Calculated properties

When interstitial Ir in Hf [P63/mmc] is calculated with DFT-r2SCAN, the μ(Ir) is 0 μB, the trace of the relaxation volume tensor is 24.1 Å3 and the shortest Ir-Hf interatomic distance is 2.49 Å.